{"formula": "ZrHfSnTe6", "sg": "P3m1", "xc": "DFT-LDA", "ΔE_f [eV/atom]": -0.59}
{"formula": "Cu₇Li₃", "sg": "No. 12", "xc": "r2SCAN meta-GGA", "ΔE_f [eV/atom]": -0.01}